BiBa2 [I4/mmm]
functional: DFT (r2SCAN)
unscreened plasma frequency: 1.8 eV
root-mean-square Fermi velocity: 0.37 ×10⁶ m/s
ω_log: 5.9 meV
ħω̄_2: 6.6 meV
λ⟨ω²⟩: 15 meV²
phonon energy at 50% of the integrated e-ph coupling strength λ: 5.2 meV

La2Si3O9 [P63/m], p-type conduction
functional: r2SCAN + SOC
Seebeck coefficient at 600 K and a carrier concentration of 1e+18 cm⁻³: 763 μV/K
Seebeck coefficient at 600 K and a carrier concentration of 1e+19 cm⁻³: 564 μV/K
Seebeck coefficient at 600 K and a carrier concentration of 1e+20 cm⁻³: 366 μV/K
Seebeck coefficient at 600 K and a carrier concentration of 1e+21 cm⁻³: 168 μV/K